Calculated properties

Formula & Symmetry & Method & Result \\
\hline
HfFe4B2 & P42/mnm & r²SCAN & abs(m_spin) on Hf (SOC) 0.17 μ_B; abs(m_spin) on Fe (SOC) 2.29 μ_B; net spin magnetic moment including spin–orbit interaction 8.51 μB per formula unit \\
tetragonal Ti₂MnPtC & No. 123 & r²SCAN & abs(m_spin) on Mn (SOC) 2.90 μ_B \\
cubic HfFe₄Sn & No. 216 & r²SCAN & abs(m_spin) on Hf (SOC) 0.55 μ_B; abs(m_spin) on Fe (SOC) 2.71 μ_B; net spin magnetic moment including spin–orbit interaction 9.52 μB per formula unit \\
tetragonal Ni₉PtGe₂ & No. 123 & r²SCAN & abs(m_spin) on Pt (SOC) 0.32 μ_B; net spin magnetic moment including spin–orbit interaction 3.71 μB per formula unit \\
monoclinic EuPaI₆ & No. 15 & r2SCAN+rVV10 & abs(m_spin) on Eu (SOC) 6.83 μ_B; abs(m_spin) on Pa (SOC) 1.02 μ_B; net spin magnetic moment including spin–orbit interaction 7.91 μB per formula unit \\
tetragonal TlVCl₄ & No. 141 & r2SCAN+U+rVV10 & abs(m_spin) on V (SOC) 1.66 μ_B \\
cubic Fr₂NaCmCl₆ & No. 225 & r2SCAN+rVV10 & Cm spin moment magnitude (with SOC) 6.48 μ_B; net spin magnetic moment including spin–orbit interaction 6.83 μB per formula unit \\
monoclinic Cs₂AcNpSe₄ & No. 10 & r2SCAN+rVV10 & abs(m_spin) on Np (SOC) 3.64 μ_B; net spin magnetic moment including spin–orbit interaction 3.88 μB per formula unit \\
tetragonal ScTaCo₂ & No. 123 & r²SCAN & abs(m_spin) on Sc (SOC) 0.20 μ_B; abs(m_spin) on Co (SOC) 1.40 μ_B; net spin magnetic moment including spin–orbit interaction 2.03 μB per formula unit \\
orthorhombic K₃PuSi₂O₇ & No. 63 & r2SCAN+U & abs(m_spin) on Pu (SOC) 4.28 μ_B; net spin magnetic moment including spin–orbit interaction 4.86 μB per formula unit \\
tetragonal Ti₃Mn₂Ir & No. 123 & r²SCAN & abs(m_spin) on Mn (SOC) 1.11 μ_B; net spin magnetic moment including spin–orbit interaction 0.70 μB per formula unit \\
orthorhombic Rb₂MnSnSe₄ & No. 70 & r2SCAN+rVV10 & abs(m_spin) on Mn (SOC) 4.28 μ_B \\